LAK on r2SCAN geometries gives a Ga atom (bonded to 4 O; 3.96 Å from the defect) at interstitial H (charge -1; as a hydroxyl; nearest metals Zn at 2.5 Å, Ga at 2.8 Å, In at 2.9 Å, Zn at 3.0 Å and Ga at 3.1 Å) in a-InGaZnO4 (cooling rate 270 K/ps) (remark: such values missed their lab check; a learned potential made the glass; metals trap two of the electrons, and in HSE06 such forms are almost never as stable as charge +1; includes a lasting rearrangement of the glass) a ⁷¹Ga QCC (C_Q) of -21.8 MHz.